SrCo2Ga2, (100) thin film, ~10 Å thick, outermost Ga replaced by Cd
functional: DFT-PBEsol
N(E) within ~0.2 eV of EF: 0.861 states/eV per atom
spin polarisation of the electronic states near the Fermi level: -38.46 %
largest on-site spin moment: 0.972 μ_B